Simulation summary

| compound | system | functional | remark | result |
|---|---|---|---|---|
| Hf diffusion along the Σ5 (210)[001] symmetric tilt grain boundary in fcc Ir | - | DFT-r2SCAN | this method missed its lab check | activation energy including any defect formation (along [001]) 3.04 eV; activation energy including any defect formation (along [1-20]) 3.60 eV |
| diffusion of zinc along the Σ5 (310)[001] symmetrical tilt grain boundary in body-centered cubic molybdenum | - | RPBE | the same calculation in r2SCAN missed its lab check | activation energy including any defect formation (along [001]) 2.27 eV; activation energy including any defect formation (along [1-30]) 2.27 eV; activation energy in the easiest direction minus the bulk's -1.64 eV; activation energy in the easiest direction minus the bulk's, plus the segregation energy -1.95 eV |
| boundary diffusion of Co in hcp Ru along the (10-12)[1-210] symmetric tilt boundary | - | DFT-PBEsol | the same calculation in r2SCAN missed its lab check | activation energy including any defect formation (along [1-210]) 4.06 eV; activation energy including any defect formation (along [10-1-1]) 4.41 eV |
| intergranular diffusion of H along the Σ5 (210)[001] symmetrical tilt boundary in fcc Cu | - | DFT-PBEsol | the same calculation in r2SCAN missed its lab check | activation energy including any defect formation (along [001]) 0.23 eV; activation energy including any defect formation (along [1-20]) 0.41 eV; activation energy in the easiest direction minus the bulk's -0.18 eV; activation energy in the easiest direction minus the bulk's, plus the segregation energy -0.44 eV |
| La migration in bulk fcc Rh | - | DFT-r2SCAN | this method missed its lab check | activation energy including any defect formation 2.70 eV |
| H diffusion along the coincidence interface of Ru(0001) with Ti(0001) | matched at 16:13 surface cells, rotated by 13.9°, Ti strained by 2.2% and 2.2% | RPBE | the same calculation in r2SCAN missed its lab check; an idealized interface; metastable, as the host can rebuild around the defect; the defect probably lies lower away from the interface | activation energy including any defect formation (along [2-1-10]) 0.43 eV; activation energy including any defect formation (along [01-10]) 0.43 eV; activation energy in the easiest direction minus the bulk's -0.06 eV; activation energy in the easiest direction minus the bulk's, plus the segregation energy -0.56 eV |
| Co diffusion along the coincidence interface of Ru(0001) with Si-terminated 3C-SiC(111) | 4:3 surface unit cells, twist angle 30°, in-plane strain in SiC of 1.4% and 1.4% | DFT-PBEsol | the same calculation in r2SCAN missed its lab check; an idealized interface | activation energy including any defect formation (along [2-1-10]) 3.09 eV; activation energy including any defect formation (along [01-10]) 3.09 eV; activation energy in the easiest direction minus the bulk's -2.10 eV; activation energy in the easiest direction minus the bulk's, plus the segregation energy -2.42 eV |
| Si self-diffusion along the Σ3 (111)[1-10] symmetric tilt grain boundary in diamond-cubic Si | q = 0 | DFT-r2SCAN | not checked against measurements; a filled level lies in the conduction band, so the defect's own charge may not be the cell's | activation energy including any defect formation (along [1-10]) 4.08 eV; activation energy including any defect formation (along [11-2]) 4.08 eV |
| Cl diffusion along the coincidence interface of Ir(111) with N-terminated wurtzite AlN(000-1) | matched at 4:3 surface cells, rotated by 30°, AlN strained by 1% and 1% | RPBE | the same calculation in r2SCAN missed its lab check; an idealized interface | activation energy including any defect formation (along [-101]) 1.51 eV; activation energy including any defect formation (along [1-21]) 1.51 eV; activation energy in the easiest direction minus the bulk's -1.47 eV; activation energy in the easiest direction minus the bulk's, plus the segregation energy -4.08 eV |
| N diffusion along the coincidence interface of Rh(111) with Si-terminated 3C-SiC(111) | 4:3 surface unit cells, twist angle 30°, in-plane strain in SiC of 0.7% and 0.7% | DFT-r2SCAN | this method missed its lab check; an idealized interface | activation energy including any defect formation (along [-101]) 1.72 eV; activation energy including any defect formation (along [1-21]) 1.72 eV; activation energy in the easiest direction minus the bulk's 0.49 eV; activation energy in the easiest direction minus the bulk's, plus the segregation energy -0.57 eV |
| interphase-boundary diffusion of C along coincidence-matched Rh(111)/N-terminated WC-prototype TaN(0001) | 16:13 surface unit cells, twist angle 13.9°, in-plane strain in TaN of 1.5% and 1.5% | DFT-PBEsol | the same calculation in r2SCAN missed its lab check; an idealized interface | activation energy including any defect formation (along [-101]) 1.47 eV; activation energy including any defect formation (along [1-21]) 1.47 eV; activation energy in the easiest direction minus the bulk's -0.35 eV; activation energy in the easiest direction minus the bulk's, plus the segregation energy -0.53 eV |
| diffusion of nitrogen along the Σ5 (210)[001] symmetrical tilt grain boundary in body-centered cubic tungsten | - | DFT-PBEsol | the same calculation in r2SCAN missed its lab check | activation energy including any defect formation (along [001]) 0.95 eV; activation energy including any defect formation (along [1-20]) 1.92 eV; activation energy in the easiest direction minus the bulk's 0.19 eV; activation energy in the easiest direction minus the bulk's, plus the segregation energy -2.65 eV |